## film of AuIr on a-HfO₂
r2SCAN results
remark: a learned potential made the glass; this method failed a lab check: effective work function on HfO₂
EWF: 4.706 eV

## TiCr₂/SiGe(110) interface
r2SCAN results
interfacial energy σ: 0.19 J/m2